We ran MACE-MPA-0 (machine-learned potential) on Cu₃K₂CsC₆ in C2/m and found that its volume is 24.4 Å³ per atom.

When ZrSSe in Pmn2₁ is calculated with optB86b-vdW, the electron effective mass is 0.65 electron masses.